Calculated properties

| Compound | Symmetry | Method | Remark | Result |
|---|---|---|---|---|
| Na4Ge2Se5 | P-1 | r2SCAN+rVV10 | - | elastic constant (C24) -0.9 GPa; elastic constant (C25) 2.2 GPa; elastic constant (C26) -0.2 GPa; elastic constant (C34) -0.2 GPa; elastic constant (C35) -3.2 GPa; elastic constant (C36) 3.4 GPa |
| AgLaBaTe2Se | Cmcm | r2SCAN+rVV10 | - | elastic constant (C11) 76.4 GPa; elastic constant (C12) 30.6 GPa; elastic constant (C13) 23.4 GPa; elastic constant (C22) 60.7 GPa; elastic constant (C23) 28.4 GPa; elastic constant (C33) 81.2 GPa |
| Re4Sr7O19 | C2/m | r²SCAN | - | elastic constant (C44) 60.4 GPa; elastic constant (C55) 69.7 GPa; elastic constant (C66) 41.0 GPa; elastic constant (C15) -0.5 GPa; elastic constant (C25) -6.4 GPa; elastic constant (C35) 2.2 GPa |
| Al4Ag5 | C2/m | r²SCAN | - | elastic constant (C46) 17.6 GPa |
| Ga8Ag3Er3 | Immm | r²SCAN | - | elastic constant (C44) 62.0 GPa; elastic constant (C55) 47.4 GPa; elastic constant (C66) 69.5 GPa |
| V2CrTe4 | Cm | r²SCAN | - | elastic constant (C46) 7.3 GPa |
| In2Ba5As | I4/mcm | r²SCAN | - | elastic constant (C11) 35.4 GPa; elastic constant (C12) 19.7 GPa; elastic constant (C13) 16.2 GPa; elastic constant (C33) 25.7 GPa; elastic constant (C44) 10.3 GPa; elastic constant (C66) 9.1 GPa |
| ZrSr2F8 | C2/m | r²SCAN | - | elastic constant (C11) 78.0 GPa; elastic constant (C12) 60.3 GPa; elastic constant (C13) 36.8 GPa; elastic constant (C22) 187 GPa; elastic constant (C23) 43.3 GPa; elastic constant (C33) 93.6 GPa |
| CsSmZnTe3 | Cmcm | r2SCAN+rVV10 | - | elastic constant (C44) 5.9 GPa; elastic constant (C55) 17.4 GPa; elastic constant (C66) 15.8 GPa |
| La4Ag3Zn | Pmm2 | r²SCAN | - | elastic constant (C11) 54.0 GPa; elastic constant (C12) 36.1 GPa; elastic constant (C13) 44.0 GPa; elastic constant (C22) 70.4 GPa; elastic constant (C23) 47.2 GPa; elastic constant (C33) 65.7 GPa |
| MgRhIrSn | F-43m | r²SCAN | - | elastic constant (C11) 203 GPa; elastic constant (C12) 170 GPa; elastic constant (C44) 105 GPa |
| BeRb2O2 | C2/m | r²SCAN | elastically unstable | elastic constant (C44) 0.6 GPa; elastic constant (C55) 10.0 GPa; elastic constant (C66) 2.5 GPa; elastic constant (C15) -6.6 GPa; elastic constant (C25) -0.2 GPa; elastic constant (C35) -4.1 GPa |
| AgYSrS3 | C2/m | r²SCAN | - | elastic constant (C46) -0.7 GPa |
| Zr4AuS8 | F-43m | r²SCAN | - | elastic constant (C11) 88.0 GPa; elastic constant (C12) 54.7 GPa; elastic constant (C44) 32.3 GPa |
| Ir2ScY2 | C2/m | r²SCAN | - | elastic constant (C46) -2.1 GPa |
| SnGa2Ag2 | C2/m | r²SCAN | - | elastic constant (C46) 1.4 GPa |
| InIr2Sr8 | C2/m | r²SCAN | elastically unstable | elastic constant (C44) 9.7 GPa; elastic constant (C55) 16.9 GPa; elastic constant (C66) 0.0 GPa; elastic constant (C15) -2.1 GPa; elastic constant (C25) -1.9 GPa; elastic constant (C35) 0.4 GPa |
| CuWO4 (copper tungstate) | P-1 | r²SCAN | - | elastic constant (C11) 116 GPa; elastic constant (C12) 61.7 GPa; elastic constant (C13) 31.7 GPa; elastic constant (C22) 226 GPa; elastic constant (C23) 83.1 GPa; elastic constant (C33) 182 GPa |
| Cu2MoO7Se | P2_1/c | r2SCAN+rVV10 | - | elastic constant (C46) -13.7 GPa |
| CaPt3Al2 | P6/mmm | r²SCAN | - | elastic constant (C11) 252 GPa; elastic constant (C12) 74.4 GPa; elastic constant (C13) 95.2 GPa; elastic constant (C33) 300 GPa; elastic constant (C44) 70.4 GPa |
| CuSc3N | Cmcm | r²SCAN | - | elastic constant (C11) 204 GPa; elastic constant (C12) 68.0 GPa; elastic constant (C13) 66.7 GPa; elastic constant (C22) 173 GPa; elastic constant (C23) 70.3 GPa; elastic constant (C33) 188 GPa |
| C14H4N4F6 | P-1 | r2SCAN+rVV10 | - | elastic constant (C24) -0.3 GPa; elastic constant (C25) 0.5 GPa; elastic constant (C26) -7.0 GPa; elastic constant (C34) -0.6 GPa; elastic constant (C35) -1.6 GPa; elastic constant (C36) 2.1 GPa |
| HgMgSi2As4 | I-4 | r²SCAN | - | elastic constant (C16) -1.8 GPa |
| InNa5O4 | Pmmn | r²SCAN | - | elastic constant (C44) 37.6 GPa; elastic constant (C55) 17.7 GPa; elastic constant (C66) 16.8 GPa |